Simulation summary

bare, unpassivated (10-10) GaN, N atom (bonded to 2 C and Si, and to Ga of the surface) of intact adsorbed SiMe3(NMe2), θ = 1.01 nm⁻² by PBEsol ΔSCF on r2SCAN+rVV10 geometries (remark: its lab check passed, but had no case like this; at best metastable, as a reacted form is lower) => BE(N 1s) relative to E_vac of the surface prior to adsorption (single-line experimental calibration) 404.85 eV, ΔBE(N 1s) vs. the substrate peak 2.77 eV